Calculated properties

- ordered In$_{0.5}$Ga$_{0.5}$N (space group P3m1), +3% uniaxial strain along [11-20], other dimensions held: PBE average nearest-neighbor distance 2.041 angstrom, shortest Ga–neighbor distance in the first coordination shell 1.959 angstrom, first-shell Ga bond distance (max.) 2.088 angstrom
- cesium telluride (Cs$_{2}$Te) (space group Fm$\bar{3}$m): PET-MAD-S 1.6 (machine-learned potential) volume per atom 59 A^3/atom
- ordered Ge$_{0.25}$Si$_{0.75}$O$_{2}$ (space group C2): PBEsol volume per atom 15 A^3/atom
- AuCu2Sn (space group P-6m2): LDA calculated energy gap 0.0 eV
- NaCl-type lanthanum phosphide, +2.4% biaxial strain in the (001) plane: PBEsol (remark: without LO-TO splitting) highest phonon wavenumber at q = 0 (without LO–TO splitting) 195 cm^-1
- 3C-silver: EAM (force field) G$_{Hill}$ 29.87 GPa, Young's modulus E in the Hill approximation 81.79 GPa, elastic modulus C$_{11}$ 124.8 GPa, elastic modulus C$_{12}$ 93.83 GPa, elastic modulus C$_{44}$ 46.28 GPa, isotropic Poisson ratio (VRH) 0.369; vs measured: shear modulus 30.3 GPa (293 K, isotropic aggregate), Young's modulus 75.8 GPa (fcc), C11 123 GPa, C12 90.7 GPa (single crystal), C44 45.4 GPa (fcc, single crystal, 298 K, adiabatic), Poisson's ratio 0.38 (fcc)
- fcc copper, +2% biaxial strain in the (001) plane: PBE (remark: doubtful: the differences between the cells may be largely numerical noise or rounding) electronic density of states near the Fermi level (within about 0.2 eV) 0.307 states/eV per atom
- ordered In$_{0.5}$Ga$_{0.5}$Sb (space group Cm): LDA volume per atom 31 A^3/atom
- titanium (Ti) (space group P6/mmm), at 8 GPa: r2SCAN mean Fermi velocity ⟨v$_{F}$⟩ 2.468 10⁵ m/s
- GeSb$_{2}$SeTe$_{3}$, 2D form: PBEsol (remark: doubtful) ionization potential 4.5 eV
- ordered GaP$_{0.2}$As$_{0.8}$ (space group Cm): MACE-MPA-0 (machine-learned potential) heat of formation -0.4 eV/atom
- ordered Hf$_{0.25}$Ti$_{0.75}$O$_{2}$ (space group P2/m), -0.5% biaxial strain in the (100) plane: LDA calculated direct gap E$_{g}$,dir 2.014 eV
- niobium diarsenide (NbAs$_{2}$) (space group C2/m), +3% shear strain between [010] and [100]: CHGNet 0.3.0 (machine-learned potential) energy difference ΔE with respect to the unstrained lattice 1.141 meV atom⁻¹, shearing stress (τ) 0.700 GPa
- GaLuO$_{3}$ (space group P6$_{3}$/mmc): PBE heat of formation -2.7 eV/atom
- Hf3Nb2C5 (space group R-3m), +0.8% biaxial strain in the (0001) plane: MACE-MPA-0 (machine-learned potential) volume per atom 12 A^3/atom
- NiFe$_{2}$ (space group Cmmm): PBE heat of formation 0.0 eV/atom